* Pt2Si3 [P63/mmc]: PET-MAD-S 1.6 (machine-learned potential) ΔEf -0.53 eV per atom
* ScBN2 [Pmn21]: DFT-LDA ΔEf -1.62 eV per atom
* BaSrBi6 [P4/mmm]: MACE-MPA-0 (machine-learned potential) mean atomic volume 33.7 Å³/atom
* MgZnSe2(11-20) [R3m], thickness t = 6.2 Å: PBE+D3 conduction band minimum below the vacuum level 3.25 eV
* Sc2TaNbO8 [C222]: HSEsol calculated VBM–CBM gap 3.65 eV
* Si7C3Ge4 [R3m]: GFN1-xTB (tight binding) density of states N(E) averaged over approximately EF ± 0.4 eV 0.127 states/eV per atom
* Rb2CO3 [P63/mcm]: GGA-PBE ΔEf -1.65 eV per atom [measured: Rb2CO3 (P21/c): formation enthalpy = -1136 kJ/mol, or -1.9623 eV/atom (298 K)]
* Pt2AgCu3 [Amm2]: PET-OMAD-S (machine-learned potential) lowest zone-centre optic mode frequency (negative when imaginary) 88.64 cm^-1